{"compound": "CCCC adsorbed on Mo(110)", "method": "rev-vdW-DF2", "remark": "this method missed its lab check", "formation energy (against CH4(g) and H2(g)) [eV]": 4.15}
{"compound": "clean CoSi₂(111) surface with Si–Co–Si trilayer termination", "system": "C atom (in CH3Cl2Si; bonded to 3 H and Si) of reacted SiMeCl3 (split into CH3Cl2Si (on Co and Si) and Cl (on Co and Si)), areal coverage of 0.91 per square nanometer", "method": "r²SCAN+rVV10", "remark": "other products may be lower", "bond length C-H [Å]": 1.09, "bond length C-Si [Å]": 1.86, "height above the adsorbate-free surface's top heavy atom [Å]": 3.1}